Calculated properties

Sn2GePb [R3m]; PET-MAD-S 1.6 (machine-learned potential); lowest ω_opt(Γ) (< 0 if imaginary): 29.98 cm-1
Sr₂RuZrO₆ [P4/mmm]; MACE-MPA-0 (machine-learned potential); lowest ω_opt(Γ) (< 0 if imaginary): -79.24 cm-1
MgZn5S5Te [P3m1]; MACE-MPA-0 (machine-learned potential); lowest ω_opt(Γ) (< 0 if imaginary): 22.64 cm-1
In₂GaAlO₆ [R3]; MACE-MPA-0 (machine-learned potential); lowest ω_opt(Γ) (< 0 if imaginary): 134.2 cm-1
ordered Sn₀.₁Ge₀.₉ [Imm2]; GFN1-xTB (tight binding); lowest ω_opt(Γ) (< 0 if imaginary): 43.94 cm-1
Be2C [Fm-3m]; MACE-MPA-0 (machine-learned potential); lowest ω_opt(Γ) (< 0 if imaginary): 567.9 cm-1
Zr₃Mg [Pm3̄n]; LDA; lowest ω_opt(Γ) (< 0 if imaginary): 90.87 cm-1
WSeTe, sheet, +1.5% in-plane biaxial strain; r²SCAN; lowest ω_opt(Γ) (< 0 if imaginary): 139.8 cm-1
TaHf2NbC4 [Pmmm]; GGA-PBEsol; lowest ω_opt(Γ) (< 0 if imaginary): -312.6 cm-1
ordered In₀.₂₅Ga₀.₇₅N [P4̄3m]; LDA; lowest ω_opt(Γ) (< 0 if imaginary): 151.7 cm-1
La₂SSe₂ [P6̄m2]; GGA-PBE; lowest ω_opt(Γ) (< 0 if imaginary): -54.76 cm-1; average ε∞: 5.929; isotropically averaged refractive index n(λ → ∞): 2.435
ordered Sn₀.₅Ge₀.₂₅Si₀.₂₅ [Pmm2], (001) plane strained biaxially by +1%; GGA-PBE; lowest ω_opt(Γ) (< 0 if imaginary): 59.37 cm-1
Ru₃VO₆ [R3]; CHGNet 0.3.0 (machine-learned potential); lowest ω_opt(Γ) (< 0 if imaginary): 83.71 cm-1
MgBe2P2 [P-3m1]; GGA-PBE; lowest ω_opt(Γ) (< 0 if imaginary): 160.1 cm-1; average ε∞: 9.617; isotropically averaged refractive index n(λ → ∞): 3.101; optical birefringence (extraordinary minus ordinary): 0.051
gray antimony (Sb), under uniaxial strain of +0.75% in the [0001] direction; PET-OMat-S (machine-learned potential); lowest ω_opt(Γ) (< 0 if imaginary): 117.4 cm-1
FePtNi₂ [R3̄m]; SevenNet-l3i5 (machine-learned potential); lowest ω_opt(Γ) (< 0 if imaginary): 76.62 cm-1